Simulation summary

Compound  Space group  Case  Method  Remark  Voronoi atomic spin population ρ [electrons]
HfZrO4  Pc  W on Hf's site next to interstitial O, polar orthorhombic phase, Hf and Zr in alternate (001) planes, charge -1, spin 1/2, about C1 symmetry, nucleus: O with 1 W at 2.10 Å, 2 Zr at 2.22 to 2.38 Å and 1 Hf at 2.31 Å, 2.1 Å from the atom with the most spin  r²SCAN on HSE06 geometries  -  0.045
monoclinic HfO2  -  yttrium-yttrium pair (Y(Hf)–Y(Hf)), charge -1, spin 1/2, about C1 symmetry, nucleus: Y with 7 O at 2.17 to 2.31 Å, part of the defect, 2.26 Å from the atom with the most spin  DD-PBE0 on HSE06 geometries  a lower, rearranged state exists  -0.004
4H-SiC  -  magnesium-phosphorus pair (Mg(Si)–P(C)), 4H polytype, charge +1, spin 1, on the quasi-cubic site of C and the quasi-cubic site of Si, about Cs symmetry, nucleus: Si with 4 C at 1.85 to 1.88 Å, 1.85 Å from the atom with the most spin, mean of 2 alike, the higher in isotropic coupling's size of 2 such  r²SCAN on HSE06 geometries  -  0.000